Crystal & Case & Theory & Remark & Result \\
\hline
gas-phase reaction HfCp(NMe2)3 → HfCpH(NMe2)2 + MeN=CH2 & - & CCSD(T)//PBE0-D3(BJ) & not checked against measurements & ΔH‡_298K for a single step 188.1 kJ mol⁻¹ \\
Lu-doped wurtzite Al0.83Sc0.17N with Lu on 2.08% of cation sites & stress-free, one quasi-random Al39Sc8LuN48 cell, uniform polarization reversal through the layered hexagonal structure & r2SCAN+rVV10 & - & average anion displacement during polarization switching, measured against the cations 1.136 angstrom; path-averaged Z* per anion -2.98 e \\
gas-phase dissociative electron attachment e⁻ + Si(iPr)4 → Si(iPr)3⁻ + iPr & - & r2SCAN-D4//ωB97X-D3(BJ) & not checked against measurements & thermodynamic threshold energy at 0 K 2.16 eV \\
perovskite-phase SrTiO3 with Hf occupying 1 of the Ti sites in 4 formula units & (001) film at -1% biaxial strain, space group P1, pseudocubic axes a ≤ b & DFT-LDA & the same calculation in PBEsol on the r2SCAN+rVV10 structure missed its lab check; functionals give different space groups; for one orientation of the dopants & electronic contribution to the permittivity along a 5.72; bb component of the electronic dielectric tensor 5.72; ε^∞_cc 5.57 \\